Simulation summary

Compound, Space group, Case, Functional, Remark, Result
rhombohedral LaAlO3, R-3c, +2.4% biaxial strain in the (10-10) plane, r²SCAN, -, strain energy 13.60 meV/atom; average in-plane stress (σxx + σyy)/2 (tensile > 0) 8.900 GPa
In6NP4As, R3, -1% biaxial strain in the (0001) plane, DFT-LDA, -, strain energy 2.224 meV/atom; average in-plane stress (σxx + σyy)/2 (tensile > 0) -1.576 GPa
rock-salt YN, Fm3̄m, "(001)-plane biaxial strain: +1.5%, cell clamped out of plane", GGA-PBEsol, -, strain energy 8.212 meV/atom; average in-plane stress (σxx + σyy)/2 (tensile > 0) 5.867 GPa
SrZn₂F₆, C2/m, "(001)-plane biaxial strain: +2.4%, cell clamped out of plane", vdW-DF-cx, -, strain energy 7.389 meV/atom; average in-plane stress (σxx + σyy)/2 (tensile > 0) 3.280 GPa
GaGeP, P3m1, +4.5% shear strain between [0001] and [11-20], r²SCAN, -, strain energy 6.766 meV/atom; shear stress component 2.278 GPa
Sr₃CaSe₈, P2, +2.4% uniaxial strain parallel to [001], SG4, -, strain energy 1.044 meV/atom; σ_uniaxial (tensile > 0) 0.525 GPa
Zn2SeTe, P-4m2, +1% uniaxial strain along [001], r2SCAN+D3(BJ), -, strain energy 0.384 meV/atom; σ_uniaxial (tensile > 0) 0.466 GPa
YScN₂, Pmmn, +1.5% (001) biaxial strain, PET-OMat-S+D3(BJ) (machine-learned potential), -, strain energy 7.035 meV/atom; average in-plane stress (σxx + σyy)/2 (tensile > 0) 5.726 GPa
rhombohedral perovskite KNbO₃, -, "(112̄0)-plane biaxial strain: +2.4%, cell clamped out of plane", MS0, -, strain energy 10.03 meV/atom; average in-plane stress (σxx + σyy)/2 (tensile > 0) 5.109 GPa
fcc Ir, -, -2.25% uniaxial strain parallel to [111], PET-OMAD-S (machine-learned potential), -, strain energy 16.48 meV/atom; σ_uniaxial (tensile > 0) -16.77 GPa
B19 MoRh, -, +2.4% uniaxial strain parallel to [010], WC, doubtful, strain energy 11.87 meV/atom
LaTaO₄, Cmc2₁, -1% uniaxial strain parallel to [010], GGA-PBEsol, -, strain energy 0.474 meV/atom; σ_uniaxial (tensile > 0) -1.123 GPa
wurtzite ZnTe, -, -2.4% (101̄0) biaxial strain, PET-MAD-S 1.6 (machine-learned potential), -, strain energy 9.495 meV/atom; average in-plane stress (σxx + σyy)/2 (tensile > 0) -2.291 GPa
wurtzite ZnO, -, "(101̄0)-plane biaxial strain: -2.25%, cell clamped out of plane", AM05, -, strain energy 12.82 meV/atom; average in-plane stress (σxx + σyy)/2 (tensile > 0) -7.628 GPa
chalcopyrite CuBSe2, I-42d, -3% uniaxial strain along [001], r²SCAN, -, strain energy 4.065 meV/atom; σ_uniaxial (tensile > 0) -2.464 GPa
Sc₃As₂S, Immm, -1% (100) biaxial strain, HSE, -, strain energy 2.479 meV/atom; average in-plane stress (σxx + σyy)/2 (tensile > 0) -2.093 GPa
Cs₃AgTe, P6₃/m, "ε = -1.5% along [0001], all other strain components zero", HSE, -, strain energy 0.944 meV/atom; σ_uniaxial (tensile > 0) -0.409 GPa
ZrSe2Br2, C2/m, -1.2% biaxial strain in the (001) plane, MACE-MPA-0+D3(BJ) (machine-learned potential), -, strain energy 2.060 meV/atom; average in-plane stress (σxx + σyy)/2 (tensile > 0) -1.020 GPa
AlVO₄, F4̄3m, +1% (001) biaxial strain, DFT-LDA, -, strain energy 0.892 meV/atom; average in-plane stress (σxx + σyy)/2 (tensile > 0) 0.697 GPa
MgHg₃SeTe₃, R3m, +0.8% (0001) biaxial strain, SOGGA, -, strain energy 0.917 meV/atom; average in-plane stress (σxx + σyy)/2 (tensile > 0) 0.565 GPa
L10 AuCu, P4/mmm, +1% uniaxial strain parallel to [100], r²SCAN, doubtful, strain energy 0.406 meV/atom
chalcostibite CuSbS₂, Pnma, +1.2% (100) biaxial strain, r²SCAN, -, strain energy 1.930 meV/atom; average in-plane stress (σxx + σyy)/2 (tensile > 0) 1.183 GPa
CuPt-ordered InAlP₂, R3m, -1% (0001) biaxial strain, GFN1-xTB (tight binding), -, strain energy 2.027 meV/atom; average in-plane stress (σxx + σyy)/2 (tensile > 0) -1.379 GPa
YScGaN₃, P3m1, +1% uniaxial strain parallel to [11̄00], DFT-LDA, -, strain energy 0.651 meV/atom; σ_uniaxial (tensile > 0) 2.004 GPa